DFT results

At the r²SCAN+U level, MgCrSi$_{2}$O$_{6}$ in Pbca shows a m*$_{DOS}$ (electrons) of 15 m_e, an electron effective density of states (Nc) at 300 K of 1.4e+21 per cm³, a separation between the lowest conduction band and the next one of the same spin of 0.00 eV, a hole DOS effective mass of 30 m_e, a 300 K effective density of valence-band states N$_{V}$ of 4.1e+21 per cm³ and a ΔE to next VB (same spin) of 0.00 eV. According to r²SCAN, monoclinic erbium pentaphosphate has a m*$_{DOS}$ (electrons) of 0.54 m_e, an electron effective density of states (Nc) at 300 K of 1e+19 per cm³, an energy offset of the second conduction band from the first of 0.62 eV, a hole effective mass of 7.1 m_e, a hole DOS effective mass of 5.2 m_e and a 300 K effective density of valence-band states N$_{V}$ of 2.9e+20 per cm³. According to r²SCAN+rVV10, C$_{12}$H$_{14}$CaN$_{4}$O$_{8}$ in C2/c has a m*$_{DOS}$ (electrons) of 12 m_e, an electron effective density of states (Nc) at 300 K of 1.1e+21 per cm³, an energy offset of the second conduction band from the first of 0.00 eV, a hole effective mass of 3.2 m_e, a hole DOS effective mass of 5.6 m_e and a 300 K effective density of valence-band states N$_{V}$ of 3.4e+20 per cm³. According to r²SCAN+rVV10, RbPtPaSe$_{3}$ in Cmcm has a m*$_{DOS}$ (electrons) of 16 m_e, an electron effective density of states (Nc) at 300 K of 1.6e+21 per cm³, an energy offset of the second conduction band from the first of 0.00 eV, a hole effective mass of 1.5 m_e, a hole DOS effective mass of 3.1 m_e and a 300 K effective density of valence-band states N$_{V}$ of 1.3e+20 per cm³. At the r²SCAN level, Na$_{3}$DyEr$_{2}$S$_{6}$ in C2/m shows a m*$_{DOS}$ (electrons) of 1.4 m_e, an electron effective density of states (Nc) at 300 K of 4.1e+19 per cm³, an energy offset of the second conduction band from the first of 0.44 eV, a hole effective mass of 0.97 m_e, a hole DOS effective mass of 1.9 m_e and a 300 K effective density of valence-band states N$_{V}$ of 6.6e+19 per cm³. At the r²SCAN+U level, La$_{2}$CuFeO$_{6}$ in R-3 shows a m*$_{DOS}$ (electrons) of 3.0 m_e, an electron effective density of states (Nc) at 300 K of 1.3e+20 per cm³, a separation between the lowest conduction band and the next one of the same spin of 1.12 eV, an energy offset to the CBM of the other spin channel of 1.67 eV, a hole effective mass of 0.58 m_e and a hole DOS effective mass of 1.5 m_e. According to r²SCAN, MgSe$_{2}$ in Pnnm has a m*$_{DOS}$ (electrons) of 0.85 m_e, an electron effective density of states (Nc) at 300 K of 2e+19 per cm³, an energy offset of the second conduction band from the first of 0.31 eV, a hole effective mass of 0.79 m_e, a hole DOS effective mass of 1.9 m_e and a 300 K effective density of valence-band states N$_{V}$ of 6.5e+19 per cm³. At the r²SCAN level, calcium oxalate (CaC$_{2}$O$_{4}$) in Pmna shows a m*$_{DOS}$ (electrons) of 7.1 m_e, an electron effective density of states (Nc) at 300 K of 4.8e+20 per cm³, an energy offset of the second conduction band from the first of 0.00 eV, a hole effective mass of 14 m_e, a hole DOS effective mass of 10 m_e and a 300 K effective density of valence-band states N$_{V}$ of 8.5e+20 per cm³.